DFT results

[DFT (r2SCAN)] orthorhombic HoNi4Al(041) surface [Cmmm, no. 65], no spin: surface energy = 2.03 J m⁻²
[r2SCAN+rVV10 with HSE06 band edges] tetragonal V3B2(100) contact to tetragonal GeO2(100), lattice match 2 (remark: this method failed a lab check: a barrier's change between two metals on one substrate): Schottky barrier to the conduction band = 0.480 eV, Schottky barrier to the valence band = 3.27 eV
[r2SCAN+rVV10] F-43m ZnS(100) on P42/nmc HfO2(100): ideal work of separation (W_sep) = 1.24 J m⁻², shortest interfacial contact distance = 1.95 Å, interface dipole potential = 1.09 eV
[DFT (r2SCAN)] monoclinic KBeAs [C2/m, no. 12]: magnetization M = 0.00 μB per atom